Simulation summary

RPBE on r2SCAN geometries predicts that magnesium in an interstitial position in hexagonal niobium diboride in P6/mmm (remark: not checked against measurements; it pushes an atom of B off its site) has an E_sol(Mg) vs. bulk Mg of 9.44 eV.